DFT results

## otherwise clean Ge(001)-2×1, strained by −1.5% in its plane, reaction BH2* → BH* + H* (decomposition of an adsorbed fragment; the group's H moves to a surface Ge atom that is three or more bonds from its site, and its B atom bonds to a surface Ge atom that is two bonds from its site) at the two atoms of one dimer (Ge-BH2 and Ge-H), 2.48 nm² cell
HSE06-D3(BJ)//r²SCAN+rVV10 results
remark: not checked against measurements; a state with two lone dangling bonds may have a lower, spin-polarized form; the surface rearranged as it relaxed
ΔE_rxn: 0.70 eV

## amorphous oxide with a metal composition of In:Ga:Zn = 5:1:6, H atom (neighbours Zn at 1.74 Å (which has 4 O), Zn at 1.74 Å (3 O), Zn at 1.77 Å (4 O); nearest O at 2.51 and 2.59 Å) at interstitial H (charge -1; as H on metal; nearest metals Zn at 1.7 Å, Zn at 1.7 Å, Zn at 1.8 Å, In at 2.9 Å and Zn at 3.3 Å)
LAK on r²SCAN geometries results
remark: such values missed their lab check, which had only other elements; a learned potential made the glass; usually not the lowest form at this charge; includes a lasting rearrangement of the glass
quadrupolar coupling C_Q(²H): -0.027 MHz
electric-field-gradient (EFG) asymmetry η: 0.80